reaction MoH(EtCp)2* → Mo(EtCp)2* + H* on Mo(110) / harmonic transition-state theory on r2SCAN+rVV10//rev-vdW-DF2 (remark: the same calculation in rev-vdW-DF2 missed its lab check on barriers) / log10 of the forward rate coefficient in s⁻¹ at 200 °C: 11.9 / log10 of the forward rate coefficient in s⁻¹ at 300 °C: 12.1 / log10 of the forward rate coefficient in s⁻¹ at 400 °C: 12.3 / log10(k_rev/s⁻¹) at 300 °C, per site at unit coverages: 9.5
one F atom replacing one O atom in a-InGaZnO₄ at a reduced density of 5.24 g/cm³, at an O site originally bonded to Ga at 1.82 Å, In at 2.15 Å, In at 2.19 Å / DD-PBE0 (remark: a learned potential made the glass; not checked against measurements; one site in one model; includes a lasting rearrangement of the glass) / trap depth E_c − E_t (+/−): -0.16 eV
gaseous CoCl3, name: cobalt trichloride / ωB97M-V//ωB97X-D3(BJ) / Co 3d component of the MO hosting the attached electron after geometry relaxation of the anion: 87 % / Cl 3p component of the MO hosting the attached electron after geometry relaxation of the anion: 13 % / RMS radius of the excess-electron orbital in the relaxed anion: 1.1 Å
substrate-free Hf₀.₅Zr₀.₅O₂ film with a thickness of 8 cation layers, cut parallel to the (011) plane of the polar Pca21 crystal, polar axis c, Hf and Zr in alternate planes, at +3% biaxial strain, bare, faces named by its polarization as cut / r2SCAN+rVV10 (remark: not checked against measurements; the film left that phase as it relaxed, and what it became depends on the search) / average metal–oxygen bond distance for O bonded to 3 cations at the positively poled surface: 2.18 Å / average Bader charge of 3-fold coordinated O on the positive polar surface: -1.32 e
amorphous HfO₂ with 6.7 OH per 100 Å² of surface, reaction [CH3O3S]* + HfCl4 → Cl* + [CH3O3S]HfCl3* at a full inhibitor layer of methanesulfonic acid (bound by MeSO3H + OH* → CH3SO3* + H2O; 4.2 per nm²), less one molecule per cell,, 1.19 nm² cell / optB88-vdW//r2SCAN+rVV10 (remark: not checked against measurements; one patch of a glass that a learned potential made; other bonds change too; the reference layer relaxed to a lower form) / transition-state energy relative to the separated reactants: -0.44 eV / E_a from the adsorbed state: 0.77 eV / reaction energy to the adsorbed products, relative to the separated reactants: -0.84 eV
antipolar o-ZrO₂ (100) film (Pbca, freestanding, 6 cation layers thick), indexed on a 10.1 × 5.3 × 5.1 Å cell, with 2 HF taken up on each face per 27 Å² cell / r2SCAN on r2SCAN+rVV10 geometries (remark: not checked against measurements) / surface energy σ (mean of both faces, relative to the crystal and free HF at 0 K): -0.9 J m⁻² / formation energy relative to monoclinic P21/c bulk and gas-phase HF at 0 K: -214.3 meV per cation / bulk energy of the parent phase with respect to monoclinic P21/c bulk: 39.8 meV per cation / adsorption energy per HF relative to the bare film (negative if favorable): -2.331 eV
silanol-terminated alpha-quartz SiO₂ (0001) surface, 9.7 OH nm⁻², all geminal, etch step (*O)2Si(OH)2 + SF4(g) → (*O)2SiF(OH) + SF3(OH)(g) (SF4 replacing OH), 1.44 nm² cell / transition-state theory on ωB97M-V//r2SCAN+rVV10 with a CCSD(T) cluster correction (remark: r2SCAN+rVV10 missed its lab check on barriers) / log10 of the rate in s⁻¹ at which a free site reacts over the barrier with the gas at 1 Torr, 25 °C: -13.5 / log10 of the rate in s⁻¹ at which a free site reacts over the barrier with the gas at 1 Torr, 250 °C: -7.6 / log10 of the rate in s⁻¹ at which a free site reacts over the barrier with the gas at 1 Torr, 600 °C: -4.3 / lg(k/s⁻¹) at 25 °C, reactant already adsorbed: -6.4 / lg(k/s⁻¹) at 250 °C, reactant already adsorbed: 1.0 / lg(k/s⁻¹) at 600 °C, reactant already adsorbed: 5.0
gas-phase dissociation SiH(NEt2) → SiH + NEt2 / ωB97M-V//ωB97X-D3(BJ) (remark: not checked against measurements) / bond cleavage energy at 0 K: 4.05 eV
gas-phase dissociative electron attachment e⁻ + BCl3(NCMe) → BCl3⁻ + MeCN, NCMe: acetonitrile / r2SCAN-D4//ωB97X-D3(BJ) (remark: not checked against measurements) / E_th (thermochemical, 0 K): -0.31 eV
O_i defect in amorphous In-Ga-Zn oxide, cation ratio In:Ga:Zn = 1:1:2, charge -2, as an oxide ion, with O bonded to Ga at 1.89 Å, Ga at 1.92 Å, Zn at 1.94 Å / r²SCAN (remark: a learned potential made the glass) / harmonic frequency of the defect's highest localized mode with the host clamped: 625 1/cm / Bader effective charge of that O: -1.32 e
4H-SiC (space group P6₃mc), K atom occupying a Si lattice site, on the 2a site with 4 C neighbours at a mean 1.88 Å / r²SCAN (remark: the spin is unsure) / no. of unpaired electrons for defect charge 0: 3 / no. of unpaired electrons for defect charge -1: 2 / no. of unpaired electrons for defect charge -2: 1 / no. of unpaired electrons for defect charge -3: 0.0 / on-site magnetic moment of K in the 0 charge state, integrated over the PAW sphere: 0.22 μ_B / on-site magnetic moment of K in the -1 charge state, integrated over the PAW sphere: 0.15 μ_B
amorphous indium gallium zinc oxide with an atomic ratio of In:Ga:Zn = 2:1:1, Ga atom (neighbours O at 1.82, 1.88 and 1.88 Å; H at 1.64 Å; nearest metal Zn at 3.06 Å; 1.64 Å from the defect) at an O vacancy holding one H (charge +1; as H on metal; the missing O was bonded to 1 In, 1 Ga and 1 Zn; nearest metals Ga at 1.7 Å, Zn at 2.1 Å, In at 2.1 Å, In at 3.6 Å and In at 3.8 Å) / HSE06 ΔSCF on r2SCAN geometries (remark: not checked against measurements; a learned potential made the glass; without the cell's charged background, about 0.2 eV higher per unit of positive charge) / gallium 2p core-level binding energy minus its mean value in the film without defects: 0.21 eV
ferroelectric Pca21-phase HfO₂ with uncompensated V_O (1.56% of O sites), stress-free, Hf32O63 cell, uniform polarization reversal with the polar and spacer layers swapping roles / GGA-PBEsol (remark: not checked against measurements; another path to the same state is lower) / ferroelectric switching energy barrier: 102.3 meV per formula unit
AlN(10-10), with one F on each top Al and one H on each top N, after replacing 1.1 N per nm² by 3 F each, reaction N(surface) + 3 HF(g) → 3 F(surface) + NH3(g), 0.93 nm² cell / RPBE//r2SCAN+rVV10 (remark: not checked against measurements; a rebuilt layer, which a real surface needn't reach) / average reaction energy from zero to this coverage: -1.97 eV
MoNCl₂(ads) on β-Mo₂N(001) (Mo/N-term.) / rev-vdW-DF2 / minimum Mo-Mo bond length between adsorbate and surface: 2.73 Å / shortest interfacial Cl–Mo bond, adsorbate Cl to surface Mo: 2.51 Å / shortest interfacial N–Mo bond, adsorbate N to surface Mo: 2.05 Å / Mo-Cl bond length of the adsorbed species: 2.40 Å / Mo-N bond length of the adsorbed species: 1.72 Å
diamond cubic Si (space group Fd-3m), interstitial Cr, charge +1, spin 5/2, about Td symmetry, nucleus: Si with 4 Si at 2.33 to 2.35 Å, 4.8 Å from the atom with the most spin, mean of 4 alike / PBEsol on HSE06 geometries (remark: the isotropic part lacks core polarization) / isotropic hyperfine constant a(²⁹Si): -3.35 MHz / anisotropic part b of the silicon-29 hyperfine interaction (where A∥ = a + 2b): -0.48 MHz